{"formula": "K₂Ca(SO₄)₂", "sg": "R-3m, No. 166", "xc": "r2SCAN", "n(K 3p) per atom summed over filled states": 6.0, "K 3p-band center vs. VBM (occupied states) [eV]": -10.95, "n(S 3p) per atom summed over filled states": 1.2, "S 3p-band center vs. VBM (occupied states) [eV]": -5.78, "n(O 2p) per atom summed over filled states": 5.0, "O 2p-band center vs. VBM (occupied states) [eV]": -2.53}
{"formula": "tin tetrafluoride (SnF₄)", "sg": "I4₁/a, No. 88", "xc": "r2SCAN", "me* in the ab plane [m_e]": 0.61, "electron m* (∥ c) [m_e]": 0.46}